We ran CCSD(T)//ωB97X-D3(BJ) on the gas-phase dissociative ionization e⁻ + Y(NH2)(OEt)2 → Y(NH2)(OEt) + OEt⁺ (rearranged) + 2 e⁻ (remark: not checked against measurements) and found that its thermochemical threshold energy at 0 K is 11.22 eV.